## Sc2CO (P3m1), on the lattice of Ga2CO
DFT (PBE) results
remark: without LO-TO splitting
highest phonon wavenumber at q = 0 (without LO–TO splitting): 722 1/cm